According to HSE06, Cs$_{2}$HKO$_{8}$S$_{2}$ in #12 has an average nearest-neighbor distance at the 4-coordinate S site of 1.481 Å.